DFT results

| Crystal | Space group | Theory | Result |
|---|---|---|---|
| Tl3UI2F6 | C2/m | r2SCAN+U | magnitude of the spin contribution to the uranium magnetic moment in the presence of SOC 0.81 μB; total spin magnetic moment with spin-orbit coupling 0.94 μB per formula unit |
| PtCrO2 | R-3m | r2SCAN+U | magnitude of the spin contribution to the chromium magnetic moment in the presence of SOC 2.40 μB |
| MnIrPtGa | I-4m2 | r²SCAN | magnitude of the spin contribution to the manganese magnetic moment in the presence of SOC 3.84 μB |
| TiV2Ir5 | Pbam | r²SCAN | magnitude of the spin contribution to the vanadium magnetic moment in the presence of SOC 0.46 μB; total spin magnetic moment with spin-orbit coupling 0.81 μB per formula unit |
| Cr2VTe6 | C2/m | r2SCAN+rVV10 | magnitude of the spin contribution to the chromium magnetic moment in the presence of SOC 3.00 μB; magnitude of the spin contribution to the vanadium magnetic moment in the presence of SOC 1.50 μB; magnitude of the spin contribution to the tellurium magnetic moment in the presence of SOC 0.16 μB |
| CaNpZrO6 | P-31c | r2SCAN+U | magnitude of the spin contribution to the neptunium magnetic moment in the presence of SOC 0.96 μB; total spin magnetic moment with spin-orbit coupling 0.94 μB per formula unit |
| Rb2SrU2O7 | I4/mmm | r2SCAN+U | magnitude of the spin contribution to the uranium magnetic moment in the presence of SOC 0.80 μB |
| K2IrOs3O12 | C2 | r²SCAN | magnitude of the spin contribution to the osmium magnetic moment in the presence of SOC 0.45 μB |